crystal & space group & system & functional & remark & result \\
\hline
alpha-Al$_{2}$O$_{3}$ & R$\bar{3}$c, no. 167 & iron on the aluminum site (FeAl), total magnetic moment 4 μB for q = -1 and 3 μB for q = -2 & r2SCAN & such values missed their lab check & ΔE$_{rel}$ at q = -1, initial geometry q = -2 1.16 eV; Huang–Rhys factor S for relaxation in charge state -1 from the geometry of charge state -2 18; ħΩ (charge -1, -1/-2 configuration coordinate) 54 meV; ΔE$_{rel}$ at q = -2, initial geometry q = -1 1.07 eV; Huang–Rhys factor S for relaxation in charge state -2 from the geometry of charge state -1 17; ħΩ (charge -2, -1/-2 configuration coordinate) 51 meV \\
m-HfO$_{2}$ & - & vacancy–niobium complex (VO–NbHf), O sublattice position coordinated by 4 Hf atoms, mean separation 2.20 Å, total spin magnetization 1 μB (charge state -2), 2 μB (charge state -3), metastable state of the -3 defect & r2SCAN & one charge would lose its carrier to a band; such values missed their lab check & ΔE$_{rel}$ at q = -2, initial geometry q = -3 0.74 eV; Huang–Rhys factor S for relaxation in charge state -2 from the geometry of charge state -3 21; ħΩ (charge -2, -2/-3 configuration coordinate) 26 meV; ħΩ (charge -3, -2/-3 configuration coordinate) 24 meV \\
zinc-blende SiGe & F$\bar{4}$3m, no. 216 & manganese on the silicon site (MnSi), ordered alloy, total magnetic moment 2 μB for q = +1 and 3 μB for q = 0 & r2SCAN & may be a broken-symmetry spin state; one charge would lose its carrier to a band; such values missed their lab check & ΔE$_{rel}$ at q = +1, initial geometry q = 0 0.02 eV; Huang–Rhys factor S for relaxation in charge state +1 from the geometry of charge state 0 0.94; ħΩ (charge +1, +1/0 configuration coordinate) 26 meV; ΔE$_{rel}$ at q = 0, initial geometry q = +1 0.02 eV; Huang–Rhys factor S for relaxation in charge state 0 from the geometry of charge state +1 0.95; ħΩ (charge 0, +1/0 configuration coordinate) 26 meV \\
monoclinic InGaZnO$_{4}$ & P2/m, no. 10 & vacancy–gallium complex (VO–GaZn), ordered-cation cell, O site, neighbours 2 Ga + 2 Zn, d$_{avg}$ = 1.99 Å, M = 1 μB (q = +2), M = 0 μB (q = +1), metastable at q = +2 & HSE06 & one charge is never the lowest (negative U); the pair isn't bound at some charges; such values missed their lab check & ΔE$_{rel}$ at q = +2, initial geometry q = +1 1.28 eV; Huang–Rhys factor S for relaxation in charge state +2 from the geometry of charge state +1 59; ħΩ (charge +2, +2/+1 configuration coordinate) 18 meV; ΔE$_{rel}$ at q = +1, initial geometry q = +2 1.12 eV; Huang–Rhys factor S for relaxation in charge state +1 from the geometry of charge state +2 45; ħΩ (charge +1, +2/+1 configuration coordinate) 21 meV \\
beta-Si$_{3}$N$_{4}$ & P6$_{3}$/m, no. 176 & oxygen on the nitrogen site (ON), 3-fold Si-coordinated N site, mean distance 1.73 Å, total magnetic moment 1 μB for q = 0 and 0 μB for q = -1 & HISS & one charge is never the lowest (negative U); such values missed their lab check & ΔE$_{rel}$ at q = 0, initial geometry q = -1 1.33 eV; Huang–Rhys factor S for relaxation in charge state 0 from the geometry of charge state -1 25; ħΩ (charge 0, 0/-1 configuration coordinate) 49 meV; ΔE$_{rel}$ at q = -1, initial geometry q = 0 1.36 eV; Huang–Rhys factor S for relaxation in charge state -1 from the geometry of charge state 0 25; ħΩ (charge -1, 0/-1 configuration coordinate) 50 meV \\
c-Si & - & boron-vacancy complex (VSi–BSi), total magnetic moment 0 μB for q = +1 and 1 μB for q = 0 & HSE06 & such values missed their lab check & ΔE$_{rel}$ at q = +1, initial geometry q = 0 0.17 eV; Huang–Rhys factor S for relaxation in charge state +1 from the geometry of charge state 0 13; ħΩ (charge +1, +1/0 configuration coordinate) 13 meV; ΔE$_{rel}$ at q = 0, initial geometry q = +1 0.22 eV; Huang–Rhys factor S for relaxation in charge state 0 from the geometry of charge state +1 17; ħΩ (charge 0, +1/0 configuration coordinate) 13 meV \\
quartz (SiO$_{2}$) & P3$_{2}$21, no. 154 & yttrium on the silicon site (YSi), total magnetic moment 2 μB for q = +1 and 1 μB for q = 0 & HSE06 & it has rearranged away from the named sites; the same atoms are lower as another defect; such values missed their lab check & ΔE$_{rel}$ at q = +1, initial geometry q = 0 1.20 eV; Huang–Rhys factor S for relaxation in charge state +1 from the geometry of charge state 0 52; ħΩ (charge +1, +1/0 configuration coordinate) 18 meV; ΔE$_{rel}$ at q = 0, initial geometry q = +1 1.80 eV; Huang–Rhys factor S for relaxation in charge state 0 from the geometry of charge state +1 73; ħΩ (charge 0, +1/0 configuration coordinate) 21 meV \\
4H-SiC & - & hydrogen interstitial (H$_{\mathrm{i}}$), total magnetic moment 0 μB for q = +1 and 1 μB for q = 0 & HISS & one charge is never the lowest (negative U); from an extrapolated curve; such values missed their lab check & ΔE$_{rel}$ at q = 0, initial geometry q = +1 1.66 eV \\
diamond-cubic Ge & - & substitutional selenium atom (SeGe), total magnetic moment 1 μB for q = +1 and 0 μB for q = 0 & r2SCAN & depends on the cell's size; such values missed their lab check & ΔE$_{rel}$ at q = +1, initial geometry q = 0 0.01 eV; Huang–Rhys factor S for relaxation in charge state +1 from the geometry of charge state 0 0.29; ħΩ (charge +1, +1/0 configuration coordinate) 21 meV; ΔE$_{rel}$ at q = 0, initial geometry q = +1 0.01 eV; Huang–Rhys factor S for relaxation in charge state 0 from the geometry of charge state +1 0.28; ħΩ (charge 0, +1/0 configuration coordinate) 20 meV \\
β-Ga2O3 & C2/m & vacancy of O next to interstitial H, on the O site with 4 Ga neighbours at a mean 2.01 Å, net spin 0 μB at charge +3 and 1 μB at charge +2, in a metastable form at charge +2 & HSE06 & one charge is never the lowest (negative U); the pair isn't bound at some charges; such values missed their lab check & ΔE$_{rel}$ at q = +3, initial geometry q = +2 1.08 eV; Huang–Rhys factor S for relaxation in charge state +3 from the geometry of charge state +2 25; ħΩ (charge +3, +3/+2 configuration coordinate) 37 meV; ħΩ (charge +2, +3/+2 configuration coordinate) 33 meV \\
α-GaN & - & vacancy–tin complex (VN–SnGa), total magnetic moment 0 μB for q = +2 and 1 μB for q = +1 & r2SCAN & from an extrapolated curve; such values missed their lab check & ΔE$_{rel}$ at q = +1, initial geometry q = +2 0.59 eV; Huang–Rhys factor S for relaxation in charge state +1 from the geometry of charge state +2 21 \\
CuAu-type InGaAs$_{2}$ & - & niobium on the gallium site (NbGa), total magnetic moment 1 μB for q = +1 and 2 μB for q = 0 & HISS & such values missed their lab check & ΔE$_{rel}$ at q = +1, initial geometry q = 0 0.14 eV; Huang–Rhys factor S for relaxation in charge state +1 from the geometry of charge state 0 6.4; ħΩ (charge +1, +1/0 configuration coordinate) 21 meV; ΔE$_{rel}$ at q = 0, initial geometry q = +1 0.14 eV; Huang–Rhys factor S for relaxation in charge state 0 from the geometry of charge state +1 6.5; ħΩ (charge 0, +1/0 configuration coordinate) 21 meV \\
cubic GaAs & - & vacancy–silicon complex (VAs–SiGa), total magnetic moment 0 μB for q = 0 and 1 μB for q = -1 & HISS & the same atoms are lower as another defect; such values missed their lab check & ΔE$_{rel}$ at q = 0, initial geometry q = -1 0.41 eV; Huang–Rhys factor S for relaxation in charge state 0 from the geometry of charge state -1 32; ħΩ (charge 0, 0/-1 configuration coordinate) 12 meV; ΔE$_{rel}$ at q = -1, initial geometry q = 0 0.51 eV; Huang–Rhys factor S for relaxation in charge state -1 from the geometry of charge state 0 38; ħΩ (charge -1, 0/-1 configuration coordinate) 13 meV \\
orthorhombic Si$_{2}$N$_{2}$O & Cmc2$_{1}$, no. 36 & tin on the silicon site (SnSi), total magnetic moment 0 μB for q = 0 and 1 μB for q = -1 & HSE06 & one charge is never the lowest (negative U); such values missed their lab check & ΔE$_{rel}$ at q = 0, initial geometry q = -1 1.79 eV; Huang–Rhys factor S for relaxation in charge state 0 from the geometry of charge state -1 65; ħΩ (charge 0, 0/-1 configuration coordinate) 25 meV; ΔE$_{rel}$ at q = -1, initial geometry q = 0 1.55 eV; Huang–Rhys factor S for relaxation in charge state -1 from the geometry of charge state 0 46; ħΩ (charge -1, 0/-1 configuration coordinate) 30 meV \\
baddeleyite (ZrO$_{2}$) & - & ruthenium on the zirconium site (RuZr), total spin moment of 1 μB in the -3 charge state and 0 μB in the -4 charge state, with a metastable structure in the -3 charge state & DD-r2SCAN & one charge is never the lowest (negative U); a lower electronic state was found; such values missed their lab check & ΔE$_{rel}$ at q = -3, initial geometry q = -4 1.72 eV; ΔE$_{rel}$ at q = -4, initial geometry q = -3 1.67 eV \\
wurtzite AlN & P63mc & interstitial C, net spin 1 μB at charge -1 and 0 μB at charge -2, in a metastable form at charge -1 & HISS & such values missed their lab check & ΔE$_{rel}$ at q = -1, initial geometry q = -2 1.03 eV; Huang–Rhys factor S for relaxation in charge state -1 from the geometry of charge state -2 14; ħΩ (charge -1, -1/-2 configuration coordinate) 66 meV; ΔE$_{rel}$ at q = -2, initial geometry q = -1 1.04 eV; Huang–Rhys factor S for relaxation in charge state -2 from the geometry of charge state -1 15; ħΩ (charge -2, -1/-2 configuration coordinate) 66 meV \\
monoclinic HfZrO$_{4}$ & Pc, no. 7 & platinum on the hafnium site (PtHf), total spin moment of 1 μB in the -1 charge state and 0 μB in the -2 charge state, with a metastable structure in the -2 charge state & DD-r2SCAN & such values missed their lab check & ΔE$_{rel}$ at q = -1, initial geometry q = -2 1.42 eV; ΔE$_{rel}$ at q = -2, initial geometry q = -1 1.52 eV \\